Simulation summary

Formula & Space group & System & Theory & Remark & Surface energy γ [J/m²] \\
\hline
BeCd$_{2}$ZnS$_{4}$ & R3m, No. 160 & (11-20) surface, t$_{film}$ = 5.8 Å & r2SCAN & - & 0.39 \\
TaPd & P4/mmm & (101) surface, 11.5 Å film & LDA & doubtful: it includes the strain energy of another functional's geometry & 2.50 \\
Hg2SiTe4 & I-42m & (101) surface, 11.1 Å film & PBEsol & - & 0.19 \\
InGa$_{3}$BP$_{5}$ & R3m, No. 160 & (11-20) surface, t$_{film}$ = 5.7 Å & HISS & doubtful: it includes the strain energy of another functional's geometry & 0.71 \\